{"formula": "OsBeSi", "sg": "I4mm, no. 107", "xc": "DFT (PBEsol)", "remark": "without LO-TO splitting", "highest optical phonon frequency at Γ [cm⁻¹]": 581}
{"formula": "Al5Co4Mo", "sg": "P4/mmm, no. 123", "xc": "HSE06 hybrid DFT", "remark": "without LO-TO splitting", "highest optical phonon frequency at Γ [cm⁻¹]": 449}
{"formula": "Co2FeHf2", "sg": "Immm, no. 71", "xc": "SevenNet-l3i5 (machine-learned potential)", "remark": "without LO-TO splitting", "highest optical phonon frequency at Γ [cm⁻¹]": 271}
{"formula": "InBi3Te6", "sg": "R3m, no. 160", "xc": "PET-OMAD-S+D3(BJ) (machine-learned potential)", "remark": "without LO-TO splitting", "highest optical phonon frequency at Γ [cm⁻¹]": 150}
{"formula": "InF3 (indium fluoride)", "sg": "R-3c, no. 167", "case": "biaxially strained by +0.75% in the (0001) plane", "xc": "DFT (PBEsol)", "remark": "without LO-TO splitting", "highest optical phonon frequency at Γ [cm⁻¹]": 583}
{"formula": "V3MgN", "sg": "Pm-3m, no. 221", "xc": "PET-OMat-S (machine-learned potential)", "remark": "without LO-TO splitting", "highest optical phonon frequency at Γ [cm⁻¹]": 654}
{"formula": "Al4Ni3Rh", "sg": "P4/mmm, no. 123", "xc": "PET-OMat-S (machine-learned potential)", "remark": "without LO-TO splitting", "highest optical phonon frequency at Γ [cm⁻¹]": 386}
{"formula": "InZnPTe", "sg": "R3m, no. 160", "xc": "MACE-MPA-0+D3(BJ) (machine-learned potential)", "remark": "without LO-TO splitting", "highest optical phonon frequency at Γ [cm⁻¹]": 312}
{"formula": "HgLiNaTe2", "sg": "I-4m2, no. 119", "xc": "AM05", "remark": "without LO-TO splitting", "highest optical phonon frequency at Γ [cm⁻¹]": 291}
{"formula": "Ga5In2N7", "sg": "R3m, no. 160", "xc": "MACE-MPA-0 (machine-learned potential)", "remark": "without LO-TO splitting", "highest optical phonon frequency at Γ [cm⁻¹]": 691}
{"formula": "Cs4Ag2PBi", "sg": "Amm2", "xc": "DFT (PBEsol)", "remark": "without LO-TO splitting", "highest optical phonon frequency at Γ [cm⁻¹]": 297}
{"formula": "Cu2BiInSe4", "sg": "I-42m", "xc": "MACE-MPA-0 (machine-learned potential)", "remark": "without LO-TO splitting", "highest optical phonon frequency at Γ [cm⁻¹]": 178}
{"formula": "Sn2FeMgO6", "sg": "R3, no. 146", "xc": "SevenNet-l3i5 (machine-learned potential)", "remark": "without LO-TO splitting", "highest optical phonon frequency at Γ [cm⁻¹]": 576}
{"formula": "C10Br8N2", "sg": "P21/c", "case": "at 2 GPa", "xc": "r2SCAN+D3(BJ)", "remark": "without LO-TO splitting", "highest optical phonon frequency at Γ [cm⁻¹]": 2151}
{"formula": "RbReO4 (rubidium perrhenate)", "sg": "I4_1/a, no. 88", "case": "+3% biaxial strain in (100), no Poisson relaxation", "xc": "DFT (PBEsol)", "remark": "without LO-TO splitting", "highest optical phonon frequency at Γ [cm⁻¹]": 976}
{"formula": "ordered GeSe0.5Te0.5", "case": "isolated sheet, ε_biax = +1.5% in plane", "xc": "r2SCAN meta-GGA", "remark": "doubtful: it relaxed to a cell whose proportions differ from the given one's by over 8%; without LO-TO splitting", "highest optical phonon frequency at Γ [cm⁻¹]": 230}
{"formula": "AsCl3", "sg": "R-3", "case": "at 2 GPa", "xc": "HSE06+D3", "remark": "without LO-TO splitting", "highest optical phonon frequency at Γ [cm⁻¹]": 408}
{"formula": "NiB4", "sg": "R-3m, no. 166", "xc": "PET-OMat-S (machine-learned potential)", "remark": "without LO-TO splitting", "highest optical phonon frequency at Γ [cm⁻¹]": 915}
{"formula": "PtNiCo2Hf4", "sg": "Pmm2, no. 25", "xc": "PET-OMat-S (machine-learned potential)", "remark": "without LO-TO splitting", "highest optical phonon frequency at Γ [cm⁻¹]": 210}
{"formula": "CaBrCl (calcium bromide chloride)", "sg": "Cmmm, no. 65", "xc": "DFT (PBEsol)", "remark": "without LO-TO splitting", "highest optical phonon frequency at Γ [cm⁻¹]": 231}
{"formula": "SnZnSc2N4", "sg": "Pm, no. 6", "xc": "DFT (PBEsol)", "remark": "without LO-TO splitting", "highest optical phonon frequency at Γ [cm⁻¹]": 659}
{"formula": "NaSnCl3 (sodium tin trichloride)", "sg": "Pm, no. 6", "xc": "DFT (PBEsol)", "remark": "without LO-TO splitting", "highest optical phonon frequency at Γ [cm⁻¹]": 213}
{"formula": "Rh7W", "sg": "Fm-3m, no. 225", "xc": "PET-OMat-S (machine-learned potential)", "remark": "without LO-TO splitting", "highest optical phonon frequency at Γ [cm⁻¹]": 236}
{"formula": "ordered Cd0.25Zn0.75O", "sg": "Cm, no. 8", "xc": "DFT (PBEsol)", "remark": "without LO-TO splitting", "highest optical phonon frequency at Γ [cm⁻¹]": 530}